Calculated properties

SrPdSi$_{3}$ (I4mm), (100)-oriented surface, 6.4 Å film | r2SCAN+SOC | work function: 3.82 eV
CaPdCuGa2 (I-4m2), (100) surface, 6.4 Å film | DFT-LDA | surface energy: 1.22 J/m2
NiPSe$_{3}$ (C2/m), two-dimensional (2D) nanosheet, 2 layers | HSE06 hybrid DFT (remark: not the ground state) | net magnetic moment: 0.40 μB/atom
PtNi$_{2}$Si$_{3}$ (R3m), substitutional Sn on the Si site (site 1 of 3), 1 in 12 | DFT-LDA (remark: doubtful: it includes the strain energy of another functional's geometry) | substitution energy: 0.44 eV
FeBi$_{2}$F$_{8}$ (C2/m), (100)-oriented surface, 9.3 Å film | DFT (PBEsol) | net magnetic moment: 0.36 μB/atom
In$_{2}$GaAlO$_{6}$ (R-3) | r2SCAN meta-GGA | elastic constant C33: 234.8 GPa | elastic constant C44: 81.05 GPa | Poisson's ratio (Hill average): 0.265 | longitudinal speed of sound in a polycrystal: 6.669 km/s | transverse speed of sound in a polycrystal: 3.773 km/s | elastic Debye temperature: 570.6 K
AsSeCl (P2$_{1}$/m), two-dimensional (2D) nanosheet, 2 layers | rev-vdW-DF2 | ionization energy: 6.17 eV
Sn2Si3C2Ge3 (I-4m2), In substituting for Si (next to 4 C), 1 in 15 | DFT (PBEsol) | density of states within about 0.4 eV of the Fermi level: 0.111 states/eV per atom